crystal, theory, result
"S substituting for Ge in the film of an amorphous Ti0.50(Si,Ge)0.50 contact on Si0.5Ge0.5 (site 6, 3 Ti and 4 Ge neighbors, sample 1)", HSE06 with spin–orbit coupling, segregation energy from the bulk -2.14 eV; shift of the electron barrier 0.204 eV
C at void site 2 (no neighbors) in the film of an a-Ti0.33Si0.67/Si contact (sample 3), "PET-MAD (a learned potential, unrelaxed)", segregation energy from the bulk 0.983 eV
"substitutional In on Si site 1 of plane 5, with 4 Si nearest neighbors, in sample 10 of an amorphous Ti0.50Si0.50 contact to Si", HSE06 with spin–orbit coupling, segregation energy from the bulk -0.487 eV; shift of the electron barrier 1.00 eV
"substitutional Ga on Si site 1 (3 Ge and 1 Si neighbors) in layer 3 of the a-Ti0.50(Si,Ge)0.50/Si0.5Ge0.5 interface (sample 4)", "r²SCAN (VASP, relaxed, force limit: 0.01)", segregation energy from the bulk -0.57 eV; shift of the electron barrier 0.306 eV; volume added by the dopant -1.83 Å³
"Al for Si in plane 3 (site 1, with 4 Si as neighbours) at a contact of amorphous Mo0.33Si0.67 on Si, sample 1", "PET-MAD (a learned potential, unrelaxed)", segregation energy from the bulk 0.139 eV
"substitutional As on Si site 1 of plane 4, with 4 Si nearest neighbors, in sample 1 of an amorphous Zr0.50Si0.50 contact to Si", HSE06 with spin–orbit coupling, segregation energy from the bulk -0.666 eV; shift of the electron barrier -0.918 eV
"Se substituting for Si at site 3 (3 Ti and 2 Ge neighbors) in the film of an amorphous Ti0.50(Si,Ge)0.50 contact to Si0.5Ge0.5 (wide sample 1)", "PET-MAD (a learned potential, unrelaxed)", segregation energy from the bulk -2.76 eV
"As-doped a-Ti0.50(Si,Ge)0.50/Si0.5Ge0.5 contact (sample 10, dopant on Ge site 4 in plane 2, next to 2 Ti, 2 Ge and 1 Si)", "PET-MAD (a learned potential, unrelaxed)", segregation energy from the bulk -0.37 eV
"substitutional In on Si site 1 of plane 4, with 4 Si nearest neighbors, in sample 3 of an amorphous Ni0.50Si0.50 contact to Si", "r²SCAN (VASP, relaxed, spin orbit: False)", segregation energy from the bulk 0.0436 eV; shift of the electron barrier 0.259 eV; volume added by the dopant 5.23 Å³
"Si-site In at the junction of amorphous Mo0.33Si0.67 with Si (sample no. 2, layer 1, site no. 3, local environment: 2 Mo, 3 Si)", "r²SCAN (VASP, relaxed, spin orbit: False)", segregation energy from the bulk -1.22 eV; shift of the electron barrier -0.0579 eV; volume added by the dopant 8.94 Å³
"a-Ti0.50Si0.50/Si (wide contact sample 7, dopant: S_Si, plane 4, site 8, NN: 4 Si)", "r²SCAN (VASP, relaxed)", segregation energy from the bulk -0.719 eV; shift of the electron barrier -0.436 eV; volume added by the dopant 1.15 Å³
sample 3 of the Si/amorphous Ti0.33Si0.67 junction with Sn in place of Si at site 1 of the film (neighbour shell of 4 Si), "r²SCAN (VASP, relaxed, force limit: 0.01, k points: 4, spin orbit: False)", segregation energy from the bulk -0.326 eV; shift of the electron barrier 0.0309 eV; volume added by the dopant 8.70 Å³
"Si-site Sb at the junction of amorphous Ti0.62Si0.38 with Si (sample no. 2, layer 1, site no. 2, local environment: 3 Ti, 4 Si)", "r²SCAN (VASP, relaxed)", segregation energy from the bulk -1.06 eV; shift of the electron barrier -0.0162 eV; volume added by the dopant 19.9 Å³
"substitutional Ga on Si site 1 of plane 2, with 4 Si nearest neighbors, in sample 1 of an amorphous Zr0.50Si0.50 contact to Si", "r²SCAN (VASP, relaxed)", segregation energy from the bulk -0.802 eV; shift of the electron barrier 0.142 eV; volume added by the dopant -1.95 Å³
"Se in a void of the film (site 3, with 1 Ti and 6 Si as neighbours) at a contact of amorphous Ti0.50Si0.50 on Si, sample 22", "r²SCAN (VASP, relaxed)", segregation energy from the bulk -1.46 eV; shift of the electron barrier -0.0389 eV; volume added by the dopant 14.0 Å³
"B for Si in plane 1 (site 2, with 2 Ti, 2 Ge and 2 Si as neighbours) at a contact of amorphous Ti0.33(Si,Ge)0.67 on Si0.5Ge0.5, sample 4", "r²SCAN (VASP, relaxed, force limit: 0.01)", segregation energy from the bulk -0.24 eV; shift of the electron barrier 0.131 eV; volume added by the dopant -8.73 Å³
"substitutional Sn on Ge site 2 of plane 2, with 4 Ge nearest neighbors, in sample 1 of an amorphous Ti0.50Ge0.50 contact to Ge", "r²SCAN (VASP, unrelaxed)", segregation energy from the bulk -0.158 eV; shift of the electron barrier 0.000585 eV
"B for Si in plane 3 (site 1, with 4 Si as neighbours) at a contact of amorphous Ti0.50Si0.50 on Si, sample 11", "PET-MAD (a learned potential, unrelaxed)", segregation energy from the bulk -0.26 eV
"As impurity occupying Si site 1 in the amorphous Ti0.50Si0.50 contact film on Si (sample 4, neighbouring atoms: 1 Ti and 3 Si)", HSE06 with spin–orbit coupling, segregation energy from the bulk -0.879 eV; shift of the electron barrier -0.0363 eV
"a-Ti0.50Si0.50/Si (wide contact sample 1, dopant: P_Si, plane 3, site 1, NN: 4 Si)", HSE06 with spin–orbit coupling, segregation energy from the bulk -0.501 eV; shift of the electron barrier -0.150 eV
"Sb for Si in plane 5 (site 1, with 4 Si as neighbours) at a contact of amorphous Zr0.50Si0.50 on Si, sample 2", "r²SCAN (our DFT code, unrelaxed, k points: 4, spin orbit: False)", segregation energy from the bulk -0.13 eV; shift of the electron barrier -0.779 eV
"wide sample 10 of the Si0.5Ge0.5/amorphous Ti0.50(Si,Ge)0.50 interface with P in place of Si at site 1 of layer 3 (surrounded by 1 Ge and 3 Si)", "HSE06 (VASP, unrelaxed)", segregation energy from the bulk -0.841 eV; shift of the electron barrier -0.393 eV
"substitutional Sb on Si site 1 (3 Ge and 1 Si neighbors) in layer 4 of the a-Ti0.50(Si,Ge)0.50/Si0.5Ge0.5 interface (sample 9)", "r²SCAN (VASP, relaxed, spin orbit: False)", segregation energy from the bulk -0.356 eV; shift of the electron barrier -0.589 eV; volume added by the dopant 12.3 Å³
"wide sample 10 of the Si0.5Ge0.5/amorphous Ti0.50(Si,Ge)0.50 interface with Sn in place of Si at site 1 of layer 3 (surrounded by 1 Ge and 3 Si)", "r²SCAN (VASP, relaxed)", segregation energy from the bulk 0.0292 eV; shift of the electron barrier -0.00459 eV; volume added by the dopant 7.55 Å³